According to DFT-HSE06, CsBiTa2O7 [Pmc21] has a static ε_r of 19.4.
According to DFT-r2SCAN, O6PdRa2Zr [R-3m, No. 166] has a static ε_r of 21.1.